| Compound | Case | Functional | Remark | Shortest bond from adsorbate O to surface Ta [Å] |
|---|---|---|---|---|
| tBuOH adsorbed on bare cubic TaN(100), distorted | associative (non-dissociative) adsorption at 0.65 nm⁻² | vdW-DF2 | the thin slab distorts; the surface is metastable, as it has a lower form | 2.32 |